First-principles data

Calculations on the gas-phase reaction TiCl3(NC4H8) → TiCl3 + NC4H8 (NC4H8: pyrrolidino) with r²SCAN-D4//PBE0-D3(BJ) (remark: not checked against measurements) yield a bond dissociation enthalpy (BDE) at 298 K of 305.8 kJ/mol. Calculations on the gas-phase reaction Zr(tBu)Cl3 → ZrCl3 + tBu with CCSD(T)//PBE0-D3(BJ) (remark: not checked against measurements) yield a bond dissociation enthalpy (BDE) at 298 K of 261.7 kJ/mol. Calculations on the gas-phase reaction RhCp(C2H4)(CO) → RhCp(CO) + C2H4 with PBE0-D3(BJ) (remark: not checked against measurements; a ground state's spin is unsure) yield a bond dissociation enthalpy (BDE) at 298 K of 203.9 kJ/mol and an entropy change of the reaction at 298 K and 1 bar of 171 J/(mol K). Calculations on the gas-phase reaction SbH2(NMe2) → SbH2 + NMe2 with ωB97M-V//PBE0-D3(BJ) (remark: not checked against measurements) yield a bond dissociation enthalpy (BDE) at 298 K of 199.9 kJ/mol, a ΔG (298 K, 1 bar) of 150 kJ/mol, a ΔG (500 K, 1 bar) of 116 kJ/mol and a ΔG (700 K, 1 bar) of 84 kJ/mol. Calculations on the gas-phase reaction Ni(EtCp)2 → Ni(EtCp) + EtCp with r²SCAN-D4//PBE0-D3(BJ) (remark: not checked against measurements) yield a bond dissociation enthalpy (BDE) at 298 K of 370.1 kJ/mol. With ωB97M(2)//PBE0-D3(BJ), we obtain for the gas-phase reaction CuCl → Cu + Cl a bond dissociation enthalpy (BDE) at 298 K of 366.8 kJ/mol. Calculations on the gas-phase reaction InMe2(OH) → InMe2 + OH with ωB97M(2)//PBE0-D3(BJ) (remark: not checked against measurements) yield a bond dissociation enthalpy (BDE) at 298 K of 396.4 kJ/mol. With ωB97M(2)//PBE0-D3(BJ), we obtain for the gas-phase reaction Co(mmp)3 → Co(mmp)2 + mmp (mmp: 1-methoxy-2-methyl-2-propoxo) (remark: not checked against measurements; a ground state's spin is unsure) a bond dissociation enthalpy (BDE) at 298 K of 197.6 kJ/mol. Calculations on the gas-phase reaction B(NH2)(NMe2)2 → B(NMe2)2 + NH2 with ωB97M-V//PBE0-D3(BJ) (remark: not checked against measurements) yield a bond dissociation enthalpy (BDE) at 298 K of 523.5 kJ/mol, a ΔG (298 K, 1 bar) of 472 kJ/mol, a ΔG (500 K, 1 bar) of 437 kJ/mol and a ΔG (700 K, 1 bar) of 402 kJ/mol. Calculations on the gas-phase reaction RuCpMe(CO)2 → RuCp(CO)2 + Me with PBE0-D3(BJ) (remark: not checked against measurements) yield a bond dissociation enthalpy (BDE) at 298 K of 225.6 kJ/mol and an entropy change of the reaction at 298 K and 1 bar of 165 J/(mol K). With ωB97M(2)//PBE0-D3(BJ), we obtain for the gas-phase reaction MoCl3(NMe2)2 → MoCl3(NMe2) + NMe2 (remark: not checked against measurements) a bond dissociation enthalpy (BDE) at 298 K of 211.6 kJ/mol. Calculations on the gas-phase reaction PbMe2 → PbMe + Me with ωB97M(2)//PBE0-D3(BJ) (remark: spin-orbit coupling is treated only roughly) yield a bond dissociation enthalpy (BDE) at 298 K of 182.6 kJ/mol. With ωB97M(2)//PBE0-D3(BJ), we obtain for the gas-phase reaction AlMe2(OMe) → AlMe2 + OMe (remark: not checked against measurements) a bond dissociation enthalpy (BDE) at 298 K of 489.5 kJ/mol. Calculations on the gas-phase reaction Ni(CO)3(NH3) → Ni(CO)3 + NH3 with CCSD(T)//PBE0-D3(BJ) (remark: the program warned about an electronic state) yield a bond dissociation enthalpy (BDE) at 298 K of 74.4 kJ/mol. With CCSD(T)//PBE0-D3(BJ), we obtain for the gas-phase reaction TeMe(OH) → TeMe + OH (remark: not checked against measurements; spin-orbit coupling is treated only roughly) a bond dissociation enthalpy (BDE) at 298 K of 258.1 kJ/mol. Calculations on the gas-phase reaction BiH2Et → BiH2 + Et with ωB97M-V//PBE0-D3(BJ) (remark: not checked against measurements) yield a bond dissociation enthalpy (BDE) at 298 K of 188.5 kJ/mol, a ΔG (298 K, 1 bar) of 137 kJ/mol, a ΔG (500 K, 1 bar) of 101 kJ/mol and a ΔG (700 K, 1 bar) of 67 kJ/mol. Calculations on the gas-phase reaction Rh(Me-amd)(CO)2 → Rh(CO)2 + Me-amd (Me-amd: N,N'-dimethylacetamidinato) with CCSD(T)//PBE0-D3(BJ) (remark: not checked against measurements; the program warned about an electronic state) yield a bond dissociation enthalpy (BDE) at 298 K of 414.1 kJ/mol. With ωB97M-V//PBE0-D3(BJ), we obtain for the gas-phase reaction BMe2Et → BMeEt + Me (remark: not checked against measurements) a bond dissociation enthalpy (BDE) at 298 K of 439.6 kJ/mol, a ΔG (298 K, 1 bar) of 390 kJ/mol, a ΔG (500 K, 1 bar) of 354 kJ/mol and a ΔG (700 K, 1 bar) of 319 kJ/mol. Calculations on the gas-phase reaction InBr3(NMe3) → InBr3 + NMe3 with r²SCAN-D4//PBE0-D3(BJ) (remark: this method missed its lab check) yield a bond dissociation enthalpy (BDE) at 298 K of 137.0 kJ/mol. Calculations on the gas-phase reaction Sb(CF3)3 → Sb(CF3)2 + CF3 with ωB97M(2)//PBE0-D3(BJ) yield a bond dissociation enthalpy (BDE) at 298 K of 230.9 kJ/mol. With CCSD(T)//PBE0-D3(BJ), we obtain for the gas-phase reaction HfCl4(SMe2) → HfCl4 + Me2S (remark: not checked against measurements) a bond dissociation enthalpy (BDE) at 298 K of 73.5 kJ/mol. Calculations on the gas-phase reaction Hf(NMe2)2(OH)2 → Hf(NMe2)2(OH) + OH with r²SCAN-D4//PBE0-D3(BJ) (remark: not checked against measurements) yield a bond dissociation enthalpy (BDE) at 298 K of 529.5 kJ/mol. Calculations on the gas-phase reaction Al(CH2Ph)Cl2 → AlCl2 + CH2Ph with CCSD(T)//PBE0-D3(BJ) (remark: not checked against measurements) yield a bond dissociation enthalpy (BDE) at 298 K of 293.4 kJ/mol. Calculations on the gas-phase reaction SnEtCl3 → SnEtCl2 + Cl with r²SCAN-D4//PBE0-D3(BJ) yield a bond dissociation enthalpy (BDE) at 298 K of 357.1 kJ/mol. Calculations on the gas-phase reaction WCl(OiPr)5 → W(OiPr)5 + Cl with PBE0-D3(BJ) yield a bond dissociation enthalpy (BDE) at 298 K of 346.4 kJ/mol and an entropy change of the reaction at 298 K and 1 bar of 154 J/(mol K). Calculations on the gas-phase reaction Zn(NEt2)2 → Zn(NEt2) + NEt2 with r²SCAN-D4//PBE0-D3(BJ) (remark: not checked against measurements) yield a bond dissociation enthalpy (BDE) at 298 K of 281.3 kJ/mol. Calculations on the gas-phase reaction ZnCl(hfac) → ZnCl + hfac (hfac: hexafluoroacetylacetonato) with CCSD(T)//PBE0-D3(BJ) (remark: not checked against measurements) yield a bond dissociation enthalpy (BDE) at 298 K of 432.5 kJ/mol. With r²SCAN-D4//PBE0-D3(BJ), we obtain for the gas-phase reaction GaCl2(StBu) → GaCl2 + StBu (remark: not checked against measurements) a bond dissociation enthalpy (BDE) at 298 K of 313.0 kJ/mol. Calculations on the gas-phase reaction PtCl2 → PtCl + Cl with ωB97M(2)//PBE0-D3(BJ) (remark: not checked against measurements; spin-orbit coupling is treated only roughly; the program warned about an electronic state) yield a bond dissociation enthalpy (BDE) at 298 K of 338.7 kJ/mol. With ωB97M-V//PBE0-D3(BJ), we obtain for the gas-phase reaction AlEt3(NH2Me) → AlEt3 + MeNH2 (remark: this method missed its lab check) a bond dissociation enthalpy (BDE) at 298 K of 113.8 kJ/mol, a ΔG (298 K, 1 bar) of 64 kJ/mol, a ΔG (500 K, 1 bar) of 30 kJ/mol and a ΔG (700 K, 1 bar) of -3 kJ/mol. With PBE0-D3(BJ), we obtain for the gas-phase reaction BiMe2I → BiMe2 + I (remark: not checked against measurements) a bond dissociation enthalpy (BDE) at 298 K of 225.3 kJ/mol and an entropy change of the reaction at 298 K and 1 bar of 124 J/(mol K). With CCSD(T)//PBE0-D3(BJ), we obtain for the gas-phase reaction GaCl2(NEtMe) → GaCl2 + NEtMe (remark: not checked against measurements) a bond dissociation enthalpy (BDE) at 298 K of 323.2 kJ/mol.